Simulation summary

Within HSE, an O vacancy near the interface of m-ZrO₂(001) on a-SiO₂ (distance from interface 2 into m-ZrO₂: 0.8 Å, site bonded to 2 zirconium atoms) (remark: one site in one model; this method missed its lab check) is found to have a vertical charge-transition level from +2 to +1, measured from the m-ZrO₂ valence-band maximum of 4.79 eV, a Franck-Condon shift in the final state of the +2 → +1 charge transition of 1.00 eV, a vertical charge-transition level from +1 to +2, measured from the m-ZrO₂ valence-band maximum of 2.53 eV, a Franck-Condon shift in the final state of the +1 → +2 charge transition of 1.25 eV and a configuration coordinate displacement ΔQ for the +2/+1 transition of 3.6 amu^½ Å.